DFT results

[ωB97M-V//ωB97X-D3(BJ)] process e⁻ + B(OH₂) → B⁻ + H₂O (DEA, gas phase) (remark: not checked against measurements; the neutral has a lower form): thermochemical threshold at 0 K = -0.09 eV
[PBE0-D3(BJ)//ωB97X-D3(BJ)] the gas-phase ion-pair formation e⁻ + NbO(OH)2 → NbO(OH)⁺ + OH⁻ + e⁻ (remark: not checked against measurements): thermochemical threshold at 0 K = 10.97 eV